First-principles data

CaCu5-type Co5Y, +1% [11-20] uniaxial strain / DFT-PBEsol / mean ε_trans -0.310 %
C6H8N2O2 (#14) / rVV10 / CBM effective mass 2.50 mₑ
Pd8Rh (#139) / PET-OMAD-S (machine-learned potential) / bulk elastic modulus 208 GPa
HfTi3CN3 (#123) / r²SCAN+SOC (remark: doubtful: it includes the strain energy of another functional's geometry) / enthalpy of formation -1.7 eV atom⁻¹
PdPt3Si4 (P-1) / HISS / calculated E_g 0.0 eV
CmPd3 (#221), -1.5% [110] uniaxial strain / DFT-PBEsol / mean atomic volume 17 Å^3/atom
Rh2Rb3CsSb4 (#38) / DFT (r2SCAN) / enthalpy of formation -0.5 eV atom⁻¹
AlCo2W (#225) / SevenNet-l3i5 (machine-learned potential) / mean atomic volume 13 Å^3/atom
Sn2CuAuNi8 (#156) / MACE-MPA-0 (machine-learned potential) / mean atomic volume 13 Å^3/atom
CuPTe3 (#36), with the lattice vectors of CuAsTe3 / DFT (LDA) / electronic DOS in a window of about ±0.2 eV centered on the Fermi energy 0.128 states/eV per atom
ScZr2NbC4 (Imma) / PET-OMAD-S (machine-learned potential) / mean atomic volume 12 Å^3/atom
SiSb4Te7 (#164), -2.4% isotropic strain within the (0001) plane / hybrid DFT (HSE06) / calculated E_g 0.3 eV
Sc2AlInSe6 (Cm) / MS1 (remark: doubtful: it includes the strain energy of another functional's geometry) / enthalpy of formation -1.2 eV atom⁻¹
Y3Co2Sn3 (C2/m), -0.75% biaxial strain in the (001) plane / DFT-PBEsol / electronic DOS in a window of about ±0.2 eV centered on the Fermi energy 0.661 states/eV per atom / ΔE vs. the undeformed cell 1.467 meV atom⁻¹ / average in-plane normal stress (+ tensile, − compressive) -1.381 GPa
TaCo4Al5 (P4/mmm) / HISS / bulk elastic modulus 204 GPa
Sn2Ir (#225) / PET-MAD-S 1.6 (machine-learned potential) / enthalpy of formation -0.3 eV atom⁻¹